DFT results

With DFT (PBEsol), we obtain for AlInPSb in P-4m2 a ΔH_f of -0.17 eV/atom.